DFT results

According to PW91, Ge₅Si₉ in No. 5 ((001) in-plane biaxial strain of -0.8%) has a computed Eg of 0.52 eV. According to GGA-PBE, ordered Ga₀.₅Al₀.₅Sb in No. 160 has a bulk modulus K of 47 GPa. According to TPSS, ordered PbHf₀.₅Ti₀.₅O₃ in No. 123 (initially P4/mmm) has a computed Eg of 1.70 eV. At the WC level, GePb in No. 216 shows an electronic density of states near the Fermi level (within about 0.2 eV) of 0.208 states/eV per atom and an average band velocity magnitude at EF of 8.098 10⁵ m/s. At the PBE+D3 level, A-type lutetia in No. 164 (+1.5% biaxial (0001) strain at constant perpendicular cell length) shows a frequency of the lowest Γ-point optical mode (negative values denote imaginary frequencies) of 94.80 1/cm. At the GGA-PBEsol level, O₄TiV in No. 31 ([001]–[100] shear strain: +6.75%) shows a largest atomic spin magnetic moment of 0.626 μ_B, an E_strain of 11.26 meV/atom and a shear stress τ of 3.327 GPa. At the r²SCAN level, BeGa₂O₄ in No. 11 (+3.6% biaxial (001) strain at constant perpendicular cell length) shows a computed minimum direct energy gap of 3.155 eV. According to GGA-PBE, AlSb (aluminum antimonide) in No. 63 (remark: doubtful: it includes the strain energy of another functional's geometry) has an enthalpy of formation of 0.06 eV/atom. When AlSb (sphalerite, F-43m) is measured, the formation enthalpy is -12.44 kcal/mol (298 K, extrapolated from 800 K with constant ΔCp, solid-electrolyte emf).